* cubic copper zinc arsenide CuZnAs [F-43m], +2% equibiaxial strain in (001): PET-MAD-S 1.6 (machine-learned potential) volume per atom 17 Å^3/atom
* monoclinic lanthanum scandium tantalum oxide LaScTa2O8 [P2], at the lattice parameters of YScTa2O8: DFT (r2SCAN) avg. NN distance r_NN 1.958 Å, avg. NN distance at the La site (6 neighbors) 2.354 Å
* Nb4SiSe4, two-dimensional structure: PBE0@PBE (remark: doubtful: the step to a band edge, which was taken from another method's bands, may not hold here) calculated lowest direct bandgap 0.817 eV
* hexagonal lanthanum potassium oxide LaKO2 [P6_3/mmc]: SCAN (remark: doubtful) hole effective mass (harmonic mean over directions) 1.471 m_e
* SiGe2N4 [P21/m], +4.5% shear strain between [001] and [010]: DFT (PBE) avg. NN distance r_NN 1.787 Å, smallest first-neighbour distance of nitrogen 1.740 Å, maximum distance from N to its first-shell neighbors 1.872 Å
* trigonal hafnium zirconium sulfide HfZrS4 [P-3m1], -1.6% [1-100] uniaxial strain: PBE+D3(BJ) volume per atom 21 Å^3/atom
* monoclinic AlB2N2P [Cm], -1% [001] uniaxial strain: PBE+D3(BJ) total energy per atom referenced to zero strain 0.181 meV/atom, applied uniaxial stress (σ > 0 for tension) -0.302 GPa
* orthorhombic tantalum niobium carbide Ta3NbC4 [Cmmm], -3% [010] uniaxial strain: revTPSS calculated bandgap energy 0.0 eV
* orthorhombic gallium aluminum antimonide GaAl3Sb4 [Pmm2], at 4 GPa: DFT-LDA calculated bandgap energy 0.0 eV
* trigonal B2NAs [P-3m1], at the lattice parameters of B2NP: DFT (r2SCAN) mean density of states in a window of roughly ±0.2 eV centred on E_F 0.226 states/eV per atom
* hexagonal barium copper sulfide Ba2CuS3 [P-6], at the lattice parameters of Ba2CuSe3: PW91 mean density of states in a window of roughly ±0.2 eV centred on E_F 0.750 states/eV per atom, spin polarisation of the electronic states near the Fermi level -46.28 %, largest single-site spin moment (m_max) 0.308 μ_B
* KEuHfNbO6 [P4/nmm]: DFT (PBEsol) volume per atom 13 Å^3/atom
* trigonal CdPbAsCl [P3m1], at the lattice parameters of CdPbPCl: rev-vdW-DF2 avg. NN distance r_NN 2.846 Å, avg. NN distance at the As site (3 neighbors) 2.478 Å
* rhombohedral Fe13Rh6Pd7 intermetallic [R-3]: DFT (PBE) net spin moment 1.8 μ_B/atom
* tetragonal HfZrNbGeO8 [I-4]: MACE-MPA-0 (machine-learned potential) bulk elastic modulus 197 GPa
* trigonal Al3SbAs2 [P3m1], -3% equibiaxial strain in (0001): DFT (PBE) cell parameter a 4.046 Å, lattice constant c 10.39 Å, density 3.975 g cm⁻³, avg. NN distance r_NN 2.495 Å, smallest first-neighbour distance of arsenic 2.475 Å, maximum distance from As to its first-shell neighbors 2.483 Å